Simulation summary

compound; symmetry; functional; static εr
magnesium zinc selenide MgZnSe2; R3m; LDA; 8.6